Calculated properties

With HSE06 on r2SCAN geometries, we obtain for an O atom (bonded to 2 In and 2 Ga; 2.81 Å from the defect) at an O vacancy holding one H (charge +1; as H on metal; the missing O was bonded to 2 Ga and 1 Zn; nearest metals Ga at 1.8 Å, Zn at 1.9 Å, Ga at 2.6 Å, Ga at 2.7 Å and Ga at 3.7 Å) in amorphous In-Ga-Zn oxide (In:Ga:Zn = 2:1:1) (remark: such values missed their lab check; a learned potential made the glass) a ¹⁷O QCC (C_Q) of -2.74 MHz.